DFT results

compound & system & method & remark & result \\
\hline
the reaction SiH2F2* → SiHF2* + H* on Mo(110) & - & harmonic transition-state theory on RPBE//rev-vdW-DF2 & it probably has a faster way to split & lg(k_fwd/s⁻¹) at 200 °C 12.7; lg(k_fwd/s⁻¹) at 300 °C 12.8; lg(k_fwd/s⁻¹) at 400 °C 12.8; log10 of the reverse rate constant in s⁻¹ at 300 °C, per site at unit coverages 10.3; log10 of the reaction probability per gas-surface collision at 300 °C 0.0 \\
reaction between adsorbed cyclopentadienyl and an adsorbed oxygen atom on ruthenium (10-15) giving cyclo[CCHCHCHCH] and OH (both adsorbed) & - & harmonic transition-state theory on RPBE//rev-vdW-DF2 & - & log10 of the forward rate constant in s⁻¹ at 200 °C, per site at unit coverages -5.0; log10 of the forward rate constant in s⁻¹ at 300 °C, per site at unit coverages -1.8; log10 of the forward rate constant in s⁻¹ at 400 °C, per site at unit coverages 0.5; log10 of the reverse rate constant in s⁻¹ at 300 °C, per site at unit coverages 0.4 \\
reaction AlH2(Cp)* → AlH(Cp)* + H* on Al-terminated θ-CuAl2(001) & - & harmonic transition-state theory on RPBE//rev-vdW-DF2 & the saddle is mainly another motion than the bond's breaking & lg(k_fwd/s⁻¹) at 200 °C 6.3; lg(k_fwd/s⁻¹) at 300 °C 7.6; lg(k_fwd/s⁻¹) at 400 °C 8.4; log10 of the reverse rate constant in s⁻¹ at 300 °C, per site at unit coverages 7.6; log10 of the reaction probability per gas-surface collision at 300 °C -0.8 \\
the reaction CH* + O* → OH* + C* on Ir(211) & - & harmonic transition-state theory on RPBE//rev-vdW-DF2 & - & log10 of the forward rate constant in s⁻¹ at 200 °C, per site at unit coverages -2.4; log10 of the forward rate constant in s⁻¹ at 300 °C, per site at unit coverages 0.3; log10 of the forward rate constant in s⁻¹ at 400 °C, per site at unit coverages 2.1; log10 of the reverse rate constant in s⁻¹ at 300 °C, per site at unit coverages 3.7 \\
elementary step AlF2I* → AlF2* + I* at the Al/Ir-terminated (110) surface of IrAl & - & harmonic transition-state theory on optB88-vdW//rev-vdW-DF2 & the same calculation in rev-vdW-DF2 missed its lab check on barriers; a pose with a barely broken bond is lower; DFT didn't follow the whole path & lg(k_fwd/s⁻¹) at 200 °C 11.9; lg(k_fwd/s⁻¹) at 300 °C 12.0; lg(k_fwd/s⁻¹) at 400 °C 12.1 \\
elementary step NH3(ads) + O(ads) → NH2(ads) + OH(ads) on the Al-terminated (110) surface of Al3Ta & - & harmonic transition-state theory on r2SCAN+rVV10//rev-vdW-DF2 & the same calculation in rev-vdW-DF2 missed its lab check on barriers & log10 of the forward rate constant in s⁻¹ at 200 °C, per site at unit coverages 6.5; log10 of the forward rate constant in s⁻¹ at 300 °C, per site at unit coverages 7.4; log10 of the forward rate constant in s⁻¹ at 400 °C, per site at unit coverages 8.0; log10 of the reverse rate constant in s⁻¹ at 300 °C, per site at unit coverages 6.1 \\
MoO2(NH)* → MoO2* + NH* on the Mo/N-terminated β-Mo2N(001) surface & - & harmonic transition-state theory on RPBE//rev-vdW-DF2 & - & lg(k_fwd/s⁻¹) at 200 °C 2.1; lg(k_fwd/s⁻¹) at 300 °C 4.0; lg(k_fwd/s⁻¹) at 400 °C 5.3; log10 of the reverse rate constant in s⁻¹ at 300 °C, per site at unit coverages 1.8 \\
the reaction CHCO* → CH* + CO* on W(110) & - & harmonic transition-state theory on r2SCAN+rVV10//rev-vdW-DF2 & the same calculation in rev-vdW-DF2 missed its lab check on barriers & lg(k_fwd/s⁻¹) at 200 °C 4.6; lg(k_fwd/s⁻¹) at 300 °C 6.1; lg(k_fwd/s⁻¹) at 400 °C 7.2; log10 of the reverse rate constant in s⁻¹ at 300 °C, per site at unit coverages 0.8 \\
the reaction NH2* + O* → NH* + OH* on N-terminated ε-TaN(10-11) & - & harmonic transition-state theory on RPBE//rev-vdW-DF2 & the barrier may be too low, as DFT didn't follow the whole path; a much lower path may exist & log10 of the forward rate constant in s⁻¹ at 200 °C, per site at unit coverages -2.4; log10 of the forward rate constant in s⁻¹ at 300 °C, per site at unit coverages 0.2; log10 of the forward rate constant in s⁻¹ at 400 °C, per site at unit coverages 2.1; log10 of the reverse rate constant in s⁻¹ at 300 °C, per site at unit coverages 4.3 \\
TiI4* + AlCl2* -> AlCl2I* + TiI3* on γ-TiAl(110) with Al termination & - & harmonic transition-state theory on rev-vdW-DF2 & this method missed its lab check on barriers; an adsorbed state has a lower form, perhaps behind a barrier; DFT didn't follow the whole path & log10 of the forward rate constant in s⁻¹ at 200 °C, per site at unit coverages 11.2; log10 of the forward rate constant in s⁻¹ at 300 °C, per site at unit coverages 11.3; log10 of the forward rate constant in s⁻¹ at 400 °C, per site at unit coverages 11.4 \\
SiF2CH3* → SiFCH3* + F* on the Si-terminated Mo3Si(110) surface & - & harmonic transition-state theory on RPBE//rev-vdW-DF2 & - & lg(k_fwd/s⁻¹) at 200 °C 9.1; lg(k_fwd/s⁻¹) at 300 °C 9.8; lg(k_fwd/s⁻¹) at 400 °C 10.2; log10 of the reverse rate constant in s⁻¹ at 300 °C, per site at unit coverages 10.6 \\
decomposition of surface-bound RhCl(CO)2 to surface-bound Rh(CO)2 and Cl on Rh(111) with 4.0 coadsorbed NH per nm² & surface cell area 1.01 nm² & harmonic transition-state theory on r2SCAN+rVV10//rev-vdW-DF2 & the same calculation in rev-vdW-DF2 missed its lab check on clean surfaces' barriers; the slab's lower magnetic state isn't used; may be too fast, as any rise to the separated fragments isn't counted & lg(k_fwd/s⁻¹) at 200 °C 6.6; lg(k_fwd/s⁻¹) at 300 °C 7.8; lg(k_fwd/s⁻¹) at 400 °C 8.6; log10 of the reactive uptake coefficient at 300 °C, excluding site blocking by the layer 0.0 \\
reaction AlH3(N(CH3)3)* → AlH2(N(CH3)3)* + H* on Al/Ni-terminated NiAl(110) precovered with 12.8 Al per nm² & surface cell area 0.94 nm² & harmonic transition-state theory on r2SCAN+rVV10//rev-vdW-DF2 & the same calculation in rev-vdW-DF2 missed its lab check on clean surfaces' barriers; may be too fast, as any rise to the separated fragments isn't counted & lg(k_fwd/s⁻¹) at 200 °C 12.5; lg(k_fwd/s⁻¹) at 300 °C 12.6; lg(k_fwd/s⁻¹) at 400 °C 12.7; log10 of the reaction probability per gas-surface collision at 300 °C 0.0 \\
CH3OH* → CH2OH* + H* on Pt(111) & - & harmonic transition-state theory on optB88-vdW//rev-vdW-DF2 & the same calculation in rev-vdW-DF2 missed its lab check on barriers & lg(k_fwd/s⁻¹) at 200 °C 6.4; lg(k_fwd/s⁻¹) at 300 °C 7.5; lg(k_fwd/s⁻¹) at 400 °C 8.3; log10 of the reverse rate constant in s⁻¹ at 300 °C, per site at unit coverages 5.2; log10 of the reaction probability per gas-surface collision at 300 °C -3.6 \\
the reaction PO* → O* + P* on Si-terminated NiSi2(111) & - & harmonic transition-state theory on optB88-vdW//rev-vdW-DF2 & the same calculation in rev-vdW-DF2 missed its lab check on barriers & lg(k_fwd/s⁻¹) at 200 °C 5.6; lg(k_fwd/s⁻¹) at 300 °C 7.0; lg(k_fwd/s⁻¹) at 400 °C 7.9; log10 of the reverse rate constant in s⁻¹ at 300 °C, per site at unit coverages 6.8 \\
the reaction tmm* → CH2C(CH)CH2* + H* on Ru/Si-terminated CsCl-type RuSi(110) & tmm: trimethylenemethane & harmonic transition-state theory on RPBE//rev-vdW-DF2 & - & lg(k_fwd/s⁻¹) at 200 °C -0.1; lg(k_fwd/s⁻¹) at 300 °C 2.1; lg(k_fwd/s⁻¹) at 400 °C 3.7; log10 of the reverse rate constant in s⁻¹ at 300 °C, per site at unit coverages 7.6 \\
reaction CH* → C* + H* on Ni-terminated δ-Ni2Si(100) (axes b < a < c) & - & harmonic transition-state theory on RPBE//rev-vdW-DF2 & - & lg(k_fwd/s⁻¹) at 200 °C 2.4; lg(k_fwd/s⁻¹) at 300 °C 4.4; lg(k_fwd/s⁻¹) at 400 °C 5.8; log10 of the reverse rate constant in s⁻¹ at 300 °C, per site at unit coverages 8.6 \\
Al(CH2CHCH2)I(ads) → AlI(ads) + CH2CHCH2(ads) on mixed-terminated (Al/Rh) RhAl(110) & - & harmonic transition-state theory on rev-vdW-DF2 & this method missed its lab check on barriers & lg(k_fwd/s⁻¹) at 200 °C 9.2; lg(k_fwd/s⁻¹) at 300 °C 9.8; lg(k_fwd/s⁻¹) at 400 °C 10.2; log10 of the reverse rate constant in s⁻¹ at 300 °C, per site at unit coverages 7.3 \\
H2O + Cl → HCl + OH reaction with all species adsorbed on Ni(111) & - & harmonic transition-state theory on rev-vdW-DF2 & this method missed its lab check on barriers & log10 of the forward rate constant in s⁻¹ at 200 °C, per site at unit coverages 0.3; log10 of the forward rate constant in s⁻¹ at 300 °C, per site at unit coverages 2.5; log10 of the forward rate constant in s⁻¹ at 400 °C, per site at unit coverages 4.1; log10 of the reverse rate constant in s⁻¹ at 300 °C, per site at unit coverages 11.8 \\
chlorine transfer from adsorbed bis(cyclopentadienyl)scandium chloride to adsorbed AlCl2 giving surface-bound ScCp2 and AlCl3 on Al3Sc(111) terminated by aluminum and scandium & - & harmonic transition-state theory on r2SCAN+rVV10//rev-vdW-DF2 & the same calculation in rev-vdW-DF2 missed its lab check on barriers & log10 of the forward rate constant in s⁻¹ at 200 °C, per site at unit coverages 7.6; log10 of the forward rate constant in s⁻¹ at 300 °C, per site at unit coverages 8.5; log10 of the forward rate constant in s⁻¹ at 400 °C, per site at unit coverages 9.1; log10 of the reverse rate constant in s⁻¹ at 300 °C, per site at unit coverages 10.7 \\
the reaction PtI* → Pt* + I* on Si-terminated PtSi(011) (axes b < a < c) & - & harmonic transition-state theory on RPBE//rev-vdW-DF2 & - & lg(k_fwd/s⁻¹) at 200 °C 5.8; lg(k_fwd/s⁻¹) at 300 °C 6.9; lg(k_fwd/s⁻¹) at 400 °C 7.7; log10 of the reverse rate constant in s⁻¹ at 300 °C, per site at unit coverages 11.4 \\
the reaction chd* → cyclo[CH2CHCHCHCHCH]* + H* on Si-terminated tetragonal MoSi2(112) & chd: 1,3-cyclohexadiene & harmonic transition-state theory on RPBE//rev-vdW-DF2 & - & lg(k_fwd/s⁻¹) at 200 °C 1.2; lg(k_fwd/s⁻¹) at 300 °C 3.5; lg(k_fwd/s⁻¹) at 400 °C 5.1; log10 of the reverse rate constant in s⁻¹ at 300 °C, per site at unit coverages 4.2; log10 of the reaction probability per gas-surface collision at 300 °C -8.0 \\
Hf(NH3)Cl2(ads) → HfCl2(ads) + NH3(ads) on mixed-terminated (Hf/N) HfN(100) & - & harmonic transition-state theory on RPBE//rev-vdW-DF2 & the program warned about an electronic state & lg(k_fwd/s⁻¹) at 200 °C 3.8; lg(k_fwd/s⁻¹) at 300 °C 5.4; lg(k_fwd/s⁻¹) at 400 °C 6.5; log10 of the reverse rate constant in s⁻¹ at 300 °C, per site at unit coverages 6.5 \\
the reaction SiF2CH3* → SiFCH3* + F* on Si-terminated MnP-type RhSi(011) (axes b < a < c) & - & harmonic transition-state theory on RPBE//rev-vdW-DF2 & the saddle has no imaginary mode on a rigid slab & lg(k_fwd/s⁻¹) at 200 °C 11.4; lg(k_fwd/s⁻¹) at 300 °C 11.5; lg(k_fwd/s⁻¹) at 400 °C 11.6; log10 of the reverse rate constant in s⁻¹ at 300 °C, per site at unit coverages 6.9 \\